Simulation summary

[DFT-r2SCAN] B₆PAs₃Sb₂ (space group P3m1, No. 156), neutral P vacancy defect (Vac_P), supercell size: 48 atoms (remark: doubtful: the cell, or its vacuum, may be too small for this result): mean radial displacement of the defect's first coordination shell (positive outward) = 0.719 Å, maximum change in position of a host atom = 0.902 Å
[DFT-r2SCAN] Si₃As₄ (space group P4̄3m, No. 215), neutral Si vacancy defect (Vac_Si), supercell size: 28 atoms: mean radial displacement of the defect's first coordination shell (positive outward) = -0.601 Å, maximum change in position of a host atom = 0.801 Å
[DFT-r2SCAN] Mg₂RuFeO₆ (space group R3, No. 146), neutral Ru-on-Fe antisite (Ru_Fe), supercell size: 40 atoms (remark: doubtful): mean radial displacement of the defect's first coordination shell (positive outward) = -0.023 Å, maximum change in position of a host atom = 0.092 Å
[DFT-r2SCAN] YScCu (space group P4/nmm, No. 129), neutral Cu-on-Sc antisite (Cu_Sc), supercell size: 24 atoms: mean radial displacement of the defect's first coordination shell (positive outward) = -0.001 Å, maximum change in position of a host atom = 0.156 Å
[DFT-r2SCAN] Y₂Pt₈P (space group Cm, No. 8), neutral Pt vacancy defect (Vac_Pt) (site 5 of 5), supercell size: 33 atoms: mean radial displacement of the defect's first coordination shell (positive outward) = -0.082 Å, maximum change in position of a host atom = 0.142 Å
[DFT-r2SCAN] YSc2O4 (space group Cmcm), neutral Sc-on-Y antisite, 42-atom cell: mean radial displacement of the defect's first coordination shell (positive outward) = -0.065 Å, maximum change in position of a host atom = 0.113 Å
[DFT-r2SCAN] Ti₂Rh (space group Cmcm, No. 63), neutral Ti vacancy defect (Vac_Ti) (next to 6 Rh and 8 Ti), supercell size: 36 atoms: mean radial displacement of the defect's first coordination shell (positive outward) = -0.013 Å, maximum change in position of a host atom = 0.117 Å
[DFT-r2SCAN] InAl₅As₆ (space group R3, No. 146), neutral As vacancy defect (Vac_As) (site 4 of 4), supercell size: 24 atoms: mean radial displacement of the defect's first coordination shell (positive outward) = -0.267 Å, maximum change in position of a host atom = 0.780 Å
[DFT-r2SCAN] Cd₃Hg₂S₄Te (space group Imm2, No. 44), neutral Te-on-Hg antisite (Te_Hg) (next to 4 S), supercell size: 30 atoms: mean radial displacement of the defect's first coordination shell (positive outward) = 0.170 Å, maximum change in position of a host atom = 0.370 Å
[rVV10] In₃Ga₃S₂Se₄ (space group P3m1, No. 156), neutral S vacancy defect (Vac_S) (site 1 of 2), supercell size: 36 atoms: mean radial displacement of the defect's first coordination shell (positive outward) = 0.439 Å, maximum change in position of a host atom = 2.169 Å
[DFT-HSE06] SrGeN2 (space group P21/c), neutral Ge vacancy, 32-atom cell: mean radial displacement of the defect's first coordination shell (positive outward) = 0.268 Å, maximum change in position of a host atom = 0.763 Å
[DFT-r2SCAN] BaGeP₂ (space group I4̄2d, No. 122), neutral P vacancy defect (Vac_P), supercell size: 32 atoms: mean radial displacement of the defect's first coordination shell (positive outward) = -0.129 Å, maximum change in position of a host atom = 0.306 Å
[r²SCAN+D3(BJ)] TaTe5 (space group Cmcm), neutral Ta-on-Te antisite (2-fold site), 36-atom cell: mean radial displacement of the defect's first coordination shell (positive outward) = -0.094 Å, maximum change in position of a host atom = 0.597 Å
[DFT-HSE06] SrH4O2I2 (space group C2/m), neutral H vacancy, 27-atom cell: mean radial displacement of the defect's first coordination shell (positive outward) = -0.553 Å, maximum change in position of a host atom = 0.658 Å
[DFT-r2SCAN] YbAl₂Ge₂ (space group P3̄m1, No. 164), neutral Al-on-Yb antisite (Al_Yb), supercell size: 30 atoms: mean radial displacement of the defect's first coordination shell (positive outward) = -0.100 Å, maximum change in position of a host atom = 0.101 Å
[DFT-HSE06] CsRbTeF₆ (space group P3, No. 143), neutral F vacancy defect (Vac_F) (4-fold site), supercell size: 27 atoms: mean radial displacement of the defect's first coordination shell (positive outward) = 0.244 Å, maximum change in position of a host atom = 1.030 Å
[DFT-r2SCAN] Hf₂AlSi₂ (space group Immm, No. 71), neutral Al vacancy defect (Vac_Al), supercell size: 30 atoms: mean radial displacement of the defect's first coordination shell (positive outward) = -0.210 Å, maximum change in position of a host atom = 0.215 Å
[DFT-r2SCAN] Ta2NbCN2 (space group Cm), neutral C vacancy (next to 6 Ta), 36-atom cell: mean radial displacement of the defect's first coordination shell (positive outward) = 0.035 Å, maximum change in position of a host atom = 0.047 Å
[r²SCAN+D3(BJ)] WTiMo₂S₈ (space group P3m1, No. 156), neutral S vacancy defect (Vac_S) (site 7 of 8), supercell size: 36 atoms: mean radial displacement of the defect's first coordination shell (positive outward) = 0.003 Å, maximum change in position of a host atom = 0.095 Å
[DFT-r2SCAN] Ru₃IrCu₂Al₆ (space group P4mm, No. 99), neutral Ru vacancy defect (Vac_Ru) (site 3 of 3), supercell size: 48 atoms: mean radial displacement of the defect's first coordination shell (positive outward) = -0.003 Å, maximum change in position of a host atom = 0.063 Å
[DFT-r2SCAN] Ba₂Rh₅Ge₄ (space group Fmmm, No. 69), neutral Ba vacancy defect (Vac_Ba), supercell size: 33 atoms: mean radial displacement of the defect's first coordination shell (positive outward) = -0.048 Å, maximum change in position of a host atom = 0.514 Å
[rev-vdW-DF2] CdSnSeTe (space group R3m, No. 160), neutral Te vacancy defect (Vac_Te), supercell size: 28 atoms: mean radial displacement of the defect's first coordination shell (positive outward) = 0.691 Å, maximum change in position of a host atom = 0.713 Å
[r²SCAN+D3(BJ)] Sb₃Se₂ (space group R3̄m, No. 166), neutral Sb vacancy defect (Vac_Sb) (3-fold site), supercell size: 35 atoms: mean radial displacement of the defect's first coordination shell (positive outward) = 0.168 Å, maximum change in position of a host atom = 0.485 Å
[DFT-r2SCAN] TiFePt₂ (space group P4/mmm, No. 123), neutral Fe vacancy defect (Vac_Fe), supercell size: 32 atoms (remark: doubtful): mean radial displacement of the defect's first coordination shell (positive outward) = -0.021 Å, maximum change in position of a host atom = 0.075 Å